First-principles data

Boltzmann equation in PET-OMat, on a structure that the potential relaxed and DFT didn't run on Hf1 O3 V1 in R3c, temperature: 300 finished: share of the lattice thermal conductivity that is tunnelling between modes at 300 K by the Boltzmann equation in a learned potential = 1.00 %, share of the heat-carrying phonons' scattering that is by four-phonon collisions at 300 K by the Boltzmann equation in a learned potential = 4.0 %, free path beyond which half of the heat is carried at 300 K by the Boltzmann equation in a learned potential = 87.8 nm, lattice thermal conductivity along a at 300 K by the Boltzmann equation in a learned potential = 14.19 W/(m K), lattice thermal conductivity along b at 300 K by the Boltzmann equation in a learned potential = 14.19 W/(m K), lattice thermal conductivity along c at 300 K by the Boltzmann equation in a learned potential = 17.08 W/(m K)